First-principles data

SevenNet-0 (machine-learned potential) predicts that a freestanding sheet of CdCoBr4 (both in-plane lattice constants changed by -1%) has a strain energy of 1.144 meV atom⁻¹ and an average in-plane stress σ_2D (+ tensile, − compressive) of -0.417 N/m.
DFT-PBE gives MnFeB8 (P2/m) (-3% uniaxial strain parallel to [001]) (remark: doubtful) a strain energy of 17.66 meV atom⁻¹.
MACE-MPA-0+D3(BJ) (machine-learned potential) predicts that In3Ga4AlSe8 (P3m1) (+1% uniaxial strain parallel to [1-100]) has a strain energy of 0.559 meV atom⁻¹ and an axial stress under uniaxial loading (tensile positive) of 0.672 GPa.
PET-OMAD-S (machine-learned potential) predicts that a sheet of NiPS3 (+3% biaxial strain in its plane) has a strain energy of 17.09 meV atom⁻¹ and an average in-plane stress σ_2D (+ tensile, − compressive) of 3.063 N/m.
DFT-PBEsol gives NaCdSb (Pnma) ((001)-plane biaxial strain: +1.6%, cell clamped out of plane) a strain energy of 2.230 meV atom⁻¹ and a mean in-plane normal stress in the tension-positive convention of 1.059 GPa.
SevenNet-l3i5 (machine-learned potential) gives Mg4GeSiO8 (P3m1) (+0.75% (10-10) biaxial strain) a strain energy of 0.925 meV atom⁻¹ and a mean in-plane normal stress in the tension-positive convention of 1.770 GPa.
DFT (LDA) gives a freestanding sheet of SnPtSe4 (uniaxially strained in-plane by +2.4%, normal to a shortest lattice vector, remaining dimensions unchanged) a strain energy of 4.702 meV atom⁻¹ and a 2D uniaxial stress σ (positive in tension) of 1.680 N/m.
DFT-PBEsol gives Al2AsSb (R3m) (+2% uniaxial strain along [11-20]) a strain energy of 2.691 meV atom⁻¹ and an axial stress under uniaxial loading (tensile positive) of 1.663 GPa.